Computed values

Task: estimate the rev-vdW-DF2 result for the reaction Ru(Me-amd)(CO)* → Ru(CO)* + Me-amd* on Ru(10-11) (Me-amd: N,N'-dimethylacetamidinate) (remark: this method puts whole depositions too far uphill; close to its periodic image, so may depend on the cell's size).
Answer: reaction energy with each species adsorbed separately -0.22 eV

Task: estimate the optB88-vdW//r2SCAN+rVV10 result for the reaction SiH3(NiPr2) → SiH2(NiPr2)* + H* (SiH3(NiPr2) = (diisopropylamino)silane) at a full inhibitor layer of (dimethylamino)trimethylsilane (bound by SiMe3(NMe2) → SiC5H14N* + ½ H2; 2.0 per nm²), less one molecule per cell, on bare Mo(110) surface (supercell area of 1.54 nm²) (remark: not checked against measurements; other bonds change too).
Answer: ΔE, separated reactants → adsorbed products -4.00 eV